Simulation summary

Formula, Symmetry, Method, Remark, Result
rhombohedral Mo₃Cr₃Sn₂, #155, PBE, -, atomic volume 15.5 Å^3/atom
rhombohedral B₂NP, #160, PBE, -, atomic volume 8.9 Å^3/atom
tetragonal ordered Ga₀.₅Al₀.₅Sb, #115, SevenNet-0+D3(BJ) (machine-learned potential), without LO-TO splitting, ω_max(Γ) 310 cm⁻¹
SiSn, P63/mmc, PBE, -, density of states N(E) averaged over approximately EF ± 0.2 eV 0.549 states/eV per atom; ⟨vF⟩ 9.763 10⁵ m/s; total energy with respect to the R3m structure 227.2 meV per atom